CoPt3 (Pm-3m) by DFT-r2SCAN => G 97 GPa, elastic modulus (E) 257 GPa